DFT results

formula, symmetry, case, method, remark, result
tetragonal Ca2 Pt4 Sn3 Zn1, "P4̄m2, tetragonal", -, r²SCAN+SOC, -, DOS near E_F (about ±0.4 eV) 0.491 states/eV per atom
orthorhombic Co2 La1 Zn5, "Immm, orthorhombic", "neutral La-site vacancy, supercell size: 32 atoms", HSE06, -, DOS near E_F (about ±0.4 eV) 0.436 states/eV per atom
Ca3Pt4Si2, C2/m, "neutral Pt vacancy (3-fold site), 27-atom cell", r2SCAN, -, DOS near E_F (about ±0.4 eV) 0.454 states/eV per atom
monoclinic Si8 Ta5 Ti3, "Cm, monoclinic", -, optB88-vdW, -, DOS near E_F (about ±0.4 eV) 0.533 states/eV per atom
orthorhombic Au3 In1 Pd2, "Fddd, orthorhombic", -, r2SCAN, -, DOS near E_F (about ±0.4 eV) 0.310 states/eV per atom
hexagonal La6 Rh1 Zn2, "P6̄2m, hexagonal", "neutral Rh-on-Zn antisite defect, supercell size: 27 atoms", r2SCAN, -, DOS near E_F (about ±0.4 eV) 1.147 states/eV per atom
HfPtSi2, Pmn21, "neutral Hf-on-Pt antisite, 32-atom cell", PBEsol, -, DOS near E_F (about ±0.4 eV) 0.347 states/eV per atom
trigonal ordered Hf₀.₂₅Zr₀.₇₅Sb₀.₅As₀.₅, "P3m1, trigonal", "neutral Zr-site vacancy (site 2 of 3), supercell size: 32 atoms", r²SCAN+SOC, -, DOS near E_F (about ±0.4 eV) 0.426 states/eV per atom
trigonal Al8 Mo1 Ni1 Ti2, "P3m1, trigonal", -, LDA, -, DOS near E_F (about ±0.4 eV) 0.608 states/eV per atom
α-Ta₅Si₃, -, -, BLYP, -, DOS near E_F (about ±0.4 eV) 0.382 states/eV per atom
tetragonal Fe9 Ni2 Pt1, "P4/mmm, tetragonal", "neutral Fe-site vacancy (next to 9 Fe, 2 Ni and 2 Pt), supercell size: 24 atoms", vdW-DF2, -, DOS near E_F (about ±0.4 eV) 1.174 states/eV per atom; DOS spin polarization near E_F -30.47 %; total magnetic moment per cell 45.81 μB; largest single-site spin moment (m_max) 2.591 μB
TiAu2, I4/mmm, "W substituting for Ti, 1 in 9", r2SCAN, -, DOS near E_F (about ±0.4 eV) 0.526 states/eV per atom; DOS spin polarization near E_F 39.67 %; total magnetic moment per cell 4.452 μB; largest single-site spin moment (m_max) 0.643 μB
cubic Ag1 Pd1 Y2, "Fm3̄m, cubic", -, HISS, -, DOS near E_F (about ±0.4 eV) 0.547 states/eV per atom
trigonal Pt1 Se3 Te1 Ti1, "P3m1, trigonal", -, optB86b-vdW, -, DOS near E_F (about ±0.4 eV) 0.489 states/eV per atom
tetragonal Bi1 Pd6 Ti1, "P4/mmm, tetragonal", "neutral Bi-site vacancy, supercell size: 32 atoms", r²SCAN+D3(BJ)-ATM, -, DOS near E_F (about ±0.4 eV) 0.483 states/eV per atom
antiperovskite Sc3InN, Pm-3m, "P substituting for N, 1 in 8", HSE06, -, DOS near E_F (about ±0.4 eV) 0.398 states/eV per atom
tetragonal N4 Nb1 Ta2 Zr1, "P4mm, tetragonal", "Hf on the Zr site, 1 out of 4", r2SCAN, -, DOS near E_F (about ±0.4 eV) 0.377 states/eV per atom
cubic Mg1 Pd1 Pt1 Ti1, "F4̄3m, cubic", "neutral Pt-on-Pd antisite defect, supercell size: 32 atoms", r2SCAN, -, DOS near E_F (about ±0.4 eV) 0.707 states/eV per atom
tetragonal Cu3 Rh1, "I4/mmm, tetragonal", "Fe on the Cu site (site 1 of 2), 1 out of 24", r²SCAN+rVV10, -, DOS near E_F (about ±0.4 eV) 0.687 states/eV per atom; DOS spin polarization near E_F -14.66 %; total magnetic moment per cell 5.827 μB; largest single-site spin moment (m_max) 3.395 μB
triclinic Cu2 Ru1 Sc8, "P1̄, triclinic", -, r²SCAN+SOC, -, DOS near E_F (about ±0.4 eV) 0.718 states/eV per atom
trigonal C2 N4 Ta3 W3, "P3m1, trigonal", "Cl on the N site (site 3 of 4), 1 out of 16", r2SCAN, -, DOS near E_F (about ±0.4 eV) 0.231 states/eV per atom
tetragonal Mo1 Pt14 V1, "P4/mmm, tetragonal", -, PBEsol, -, DOS near E_F (about ±0.4 eV) 1.012 states/eV per atom; DOS spin polarization near E_F 4.18 %; largest single-site spin moment (m_max) 0.319 μB
trigonal Ag8 Cu1 In3, "P3m1, trigonal", "neutral Ag-on-Cu antisite defect, supercell size: 48 atoms", r²SCAN+rVV10+SOC, "doubtful: the cells may differ in a second way, such as a distortion that only some of them made, so their differences needn't come from the stated change", DOS near E_F (about ±0.4 eV) 0.260 states/eV per atom
hexagonal Ge1 N2 Zr3, "P6₃/mmc, hexagonal", "Mo on the Zr site (3-fold site), 1 out of 18", HSE06, -, DOS near E_F (about ±0.4 eV) 0.289 states/eV per atom
SrMgZn, P31m, "neutral Mg interstitial, 27-atom cell", TASK, -, DOS near E_F (about ±0.4 eV) 0.612 states/eV per atom
trigonal Fe2 O9 Sr3 Ti1, "P3̄m1, trigonal", "neutral Sr-site vacancy (site 1 of 2), supercell size: 45 atoms", r²SCAN+rVV10, -, DOS near E_F (about ±0.4 eV) 0.192 states/eV per atom; DOS spin polarization near E_F 25.96 %; total magnetic moment per cell 22.02 μB; largest single-site spin moment (m_max) 3.090 μB
cubic Ti1 W3, "Fm3̄m, cubic", -, vdW-DF-cx, -, DOS near E_F (about ±0.4 eV) 0.803 states/eV per atom
ZrTaMo2S8, Pmm2, -, rev-vdW-DF2, -, DOS near E_F (about ±0.4 eV) 0.534 states/eV per atom
tetragonal ordered YCu₄Al₁.₅Ga₀.₅, "P4̄m2, tetragonal", -, LDA, -, DOS near E_F (about ±0.4 eV) 0.356 states/eV per atom
trigonal ordered Hf₀.₂Ti₀.₈Se₁.₆Te₀.₄, "P3̄m1, trigonal", -, r²SCAN+rVV10, -, DOS near E_F (about ±0.4 eV) 0.363 states/eV per atom
tetragonal Fe1 Ir1 O4, "I4₁md, tetragonal", -, r2SCAN, -, DOS near E_F (about ±0.4 eV) 0.403 states/eV per atom; DOS spin polarization near E_F 28.84 %; largest single-site spin moment (m_max) 3.703 μB
Zr2Ti2Se5Te3, P1, -, mBEEF, -, DOS near E_F (about ±0.4 eV) 0.329 states/eV per atom